Simulation summary

Calculations on AgAu2Co2Zn2 [C2/m] with PET-OMat-S (machine-learned potential) yield an arithmetic mean of the Voigt and Reuss shear moduli of 25.95 GPa, a Hill Young's modulus EH of 72.53 GPa, a polycrystalline Poisson's ratio ν (Hill average) of 0.398, a polycrystalline longitudinal sound velocity of 3.561 km s⁻¹, an isotropic aggregate VS of 1.469 km s⁻¹ and a Debye temperature from elastic wave velocities of 201.6 K. Calculations on Cl6PtSr [R-3m] with r2SCAN+D3(BJ) yield a formation energy of -1.47 eV per atom.